| Compound | Space group | System | Functional | Remark | Mean electron effective mass [m_e] |
|---|---|---|---|---|---|
| HgVO3 | P-1 | sheet, 2 layers | EV93 | doubtful | 4.97 |